With r2SCAN, we obtain for oxygen vacancy, low-density amorphous InGaZnO4, 5.53 g/cc (realization no. 3 of the 168-atom cell, electron chemical potential at the CBM, atomic reference ½O2) (remark: a learned potential made the glass; not checked against measurements) a defect formation energy at the lowest-energy site, q = +2 of 2.18 eV and a defect formation energy at the lowest-energy site, q = 0 of 2.90 eV.
With r2SCAN+rVV10, we obtain for h-BN-like AlN with 25% La substitution on the cation sublattice, layers constrained to be planar (stress-free, Al36La12N48 SQS supercell, one configuration) an average AIM (Bader) charge of Al of 2.48 e, an average AIM (Bader) charge of La of 1.80 e and an average AIM (Bader) charge of N of -2.31 e.
Calculations on an ordered monolayer of the alkyne C12H5F17 (Si-H* + R-C≡CH → Si-CH=CHR*, R = 1H,1H,2H,2H-perfluorodecyl) on hydrogen-terminated silicon (111) surface with a single hydrogen atom on every outermost silicon atom with r2SCAN+rVV10 on rev-vdW-DF2 geometries (remark: not checked against measurements; a small difference, which magnifies errors) yield a differential reaction energy per molecule from 2.23 to 2.61 molecules/nm² (negative = favorable) of -2.4 eV and a differential reaction energy per molecule from 2.61 to 3.13 molecules/nm² (negative = favorable) of -4.0 eV.
With optB88-vdW//rev-vdW-DF2, we obtain for the reaction CH3CHO* + O* → CH2CHO* + OH* on Mo(110) (remark: the same calculation in rev-vdW-DF2 missed its lab check) an E_act vs. separately adsorbed reactants of 1.47 eV.
Calculations on Co(CH3CH(CH2)NC(CH3)NCH(CH3)CH3)(iPr-amd) adsorbed on Co(0001) (iPr-amd: N,N'-diisopropylacetamidinate) with r2SCAN+rVV10//rev-vdW-DF2 (remark: the same calculation in rev-vdW-DF2 missed its lab check; its magnetic state may differ from rev-vdW-DF2's) yield a formation energy (reference phases: Co(s), CH4(g), NH3(g), H2(g)) of 13.50 eV.
With r2SCAN+rVV10, we obtain for a vacuum-separated ZrO2 (110) slab containing 8 cation planes and constructed from the cubic structure (space group Fm-3m) (double-sided H2O adsorption, 3 per side per 36 Å² cell) (remark: not checked against measurements; the film left that phase as it relaxed, and what it became depends on the search) a surface excess energy per unit area relative to the parent crystal and gaseous H2O at 0 K, averaged over both sides of -0.452 J m-2 and an energy with respect to the bulk monoclinic (P21/c) phase and isolated H2O at 0 K of 9.4 meV per cation.
With HSE06 ΔSCF on r2SCAN geometries, we obtain for a Zn atom (neighbours O at 1.88, 1.95, 1.97 and 2.00 Å; nearest metal In at 3.03 Å) in amorphous oxide with a metal composition of In:Ga:Zn = 2:1:1 (quenched structure 4, no defects) (remark: not checked against measurements; a learned potential made the glass) a Zn 2p XPS binding energy shift vs. the mean over Zn atoms in the defect-free film of -0.48 eV.
Calculations on the gas-phase reaction AsEt2 → AsEt + Et with ωB97M-V//PBE0-D3(BJ) yield a bond dissociation enthalpy (BDE) at 298 K of 239.8 kJ mol⁻¹, a reaction free energy at 298 K and 1 bar of 184 kJ mol⁻¹, a reaction free energy at 500 K and 1 bar of 144 kJ mol⁻¹ and a reaction free energy at 700 K and 1 bar of 105 kJ mol⁻¹.
With PBE0-D3(BJ), we obtain for gaseous GaCl2(dmp) (dmp: 3-dimethylaminopropyl) a dipole moment μ of 6.29 D, a HOMO level of -7.56 eV, a calculated HOMO/LUMO gap, ΔEH-L of 7.08 eV, a ZPE of 452.3 kJ mol⁻¹, a standard entropy S° at 298 K of 451 J/(mol K) and a calculated harmonic wavenumber of the strongest IR absorption band of 3035 cm-1.
With r2SCAN, we obtain for an O atom (neighbours Ga at 1.86 Å (which has 4 O), Ga at 1.89 Å (4 O), Zn at 1.96 Å (4 O); 3.16 Å from the defect) at an O vacancy (charge +2; the missing O was bonded to 2 Ga and 1 Zn; nearest metals Zn at 2.7 Å, Ga at 2.7 Å, Ga at 3.1 Å, Zn at 3.7 Å and Ga at 3.8 Å) in a-Ga-Zn-O (cation ratio Ga:Zn = 1:1) (remark: not checked against measurements; a learned potential made the glass; without the cell's charged background, about 0.2 eV higher per unit of positive charge; with the core hole its sign may differ) an initial-state oxygen 1s core-electron binding energy minus its mean value in the film without defects of 0.66 eV and a change in the atom's initial-state O 1s binding energy on introducing the defect of 0.27 eV.
Calculations on the first transition state for Si-N bond cleavage in the silicon nitride cluster model Si(NH2)(OH)2-NHSiH3 by H3PO4 in water (3 further explicit waters, etchant at 1 mol/L, associative path; at this point: Si-O forms) with B3LYP-D4/C-PCM yield a distance between the central Si and the leaving N of 1.696 angstrom, an imaginary-mode frequency νi (magnitude) of 44 cm-1, a Si···O distance for the bond being formed of 2.644 angstrom and an angle between the forming bond and the leaving-group bond of 78 degrees.
With r2SCAN+rVV10, we obtain for single Mo atom on freestanding 1T-ZrS2 monolayer with one S vacancy in the top S layer (remark: this method missed its lab check; the top is a crossing of two electronic states) a relative energy of the permeation transition state (reference: isolated atom) of -1.31 eV, an energy at the through-sheet saddle point with respect to bulk molybdenum of 4.68 eV and a saddle-point energy for permeation through the sheet, relative to an adatom on the pristine sheet of 2.26 eV.
With PBE0-D3(BJ)//ωB97X-D3(BJ), we obtain for the gas-phase bond fission of WOBr2 yielding WBr2 + O (remark: not checked against measurements; a ground state's spin is unsure) a bond dissociation energy D_0 of 7.48 eV.
With a collision-limit estimate on r2SCAN-D4//PBE0-D3(BJ), we obtain for the gas-phase reaction Sb(NMe2) → Sb + NMe2 (remark: not checked against measurements; a ground state's spin is unsure) an upper-limit estimate of log10(k∞ / s⁻¹) at T = 200 °C of -3.3, an upper-limit estimate of log10(k∞ / s⁻¹) at T = 300 °C of 0.0 and an upper-limit estimate of log10(k∞ / s⁻¹) at T = 400 °C of 2.4.
With ωB97M-V/SMD//B3LYP-D4 with 12 explicit outer waters, we obtain for the aqueous [SiF3(OH)3]²⁻ ion (octahedrally coordinated, singlet spin state) a summed IAO partial charge of the outer waters of -0.60 e.
Calculations on a Si atom (bonded to 4 O at 1.60 to 1.65 Å; 2.5 Å into the amorphous SiO2 from the Si0.5Ge0.5/SiO2 interface at the channel's lower face) in a stack of HfO2/SiO2/strained-Si0.5Ge0.5(001) stack (Si in-plane lattice parameter) with r2SCAN ΔSCF on HSE06 geometries (remark: atoms' shifts narrowly missed their lab check; one small model of the interface; the alloy is an ordered stand-in; the frozen core made Si's shifts 12% too large in test molecules; includes this model's interface dipole) yield a Si 2p binding energy shift relative to the average inside the Si0.5Ge0.5 layer of 3.22 eV.
With HISS + transition-state theory with a kT/h prefactor, we obtain for a regular Si-Si bond near the interface of SiO2 on Si0.75Ge0.25(001) strained to Si (1.6 Å into the Si0.75Ge0.25 from interface 1, total charge 0, reaction: Si-Si + HF → Si-F + H-Si) (remark: one path at one site in one model; not checked against measurements) an order of magnitude, log10(k/s⁻¹), of the forward rate with zero-point vibrational energy correction at 125 °C of -14.0 and an order of magnitude, log10(k/s⁻¹), of the forward rate with zero-point vibrational energy correction at 400 °C of -2.8.
With r2SCAN+rVV10, we obtain for an isolated Cu adatom on clean Ta-terminated θ-TaN(0001) (remark: this method missed its lab check on metal adatoms; the program warned about an electronic state; the slab's magnetism may be an artefact) an adsorption energy relative to the free atom (negative = bound) of -4.173 eV.
With r2SCAN, we obtain for vacancy-mediated migration of cobalt in Ti5Si3 (P63/mcm, hexagonal) (substitutional on the Ti site, paired with a Ti vacancy, chemical potentials limited by the elemental phases or spontaneous vacancy formation, competing compounds neglected) (remark: this method missed its lab check; diffusion in real samples may be far faster) a Ti-rich activation energy for diffusion via equilibrium vacancies of 5.41 eV and a Si-rich activation energy for diffusion via equilibrium vacancies of 4.11 eV.
Calculations on interstitial silicon (Si_i) in zinc blende Si0.5Ge0.5 (F-43m, cubic) (an ordered alloy, charge +1, spin 1/2, about C1 symmetry, nucleus: Si with 4 Ge at 2.38 to 2.40 Å, 3.47 Å from the atom with the most spin) with PBEsol on HSE06 geometries (remark: this charge is never the stable one; sensitive to the k-mesh) yield a spin density integrated over the atom's Voronoi cell of 0.015 electrons.
With scalar-relativistic CCSD(T), we obtain for an isolated Mn⁰–Bi⁰ atom pair (lowest state found, referenced to the free atoms) (remark: not checked against measurements) an interaction energy at a separation of 0.45 Å of 3642.1 eV, an interaction energy at a separation of 0.5 Å of 2646.6 eV, an interaction energy at a separation of 0.6 Å of 1437.0 eV, an interaction energy at a separation of 0.7 Å of 813.0 eV, an interaction energy at a separation of 0.8 Å of 487.5 eV and an interaction energy at a separation of 0.9 Å of 307.3 eV.
Calculations on B-alloyed AlN in the layered hexagonal phase (layers held flat, 25% B on cation sites, ordered in full columns along c) (fully relaxed Al36B12N48 supercell) with LDA (remark: not checked against measurements) yield an E − Ewz of 320.2 meV per formula unit.
Calculations on interstitial Co in ZnTe (F-43m) with r2SCAN+rVV10 (remark: this charge state isn't settled) yield a net atomic charge of Co from Bader analysis, defect charge state -1 of -0.15 e.
Calculations on the gas-phase dissociative electron attachment e⁻ + MePO3H2 → PO(OH)2⁻ + CH3 (parent molecule: methylphosphonic acid) with ωB97M-V//ωB97X-D3(BJ) (remark: not checked against measurements) yield a thermodynamic threshold energy at 0 K of 1.55 eV.